According to r2SCAN meta-GGA, VMoCo6 (P4/mmm) has a Curie temperature of 283 K, a spin wave stiffness of 195 meV Å² and an exchange stiffness of 2.4 pJ/m.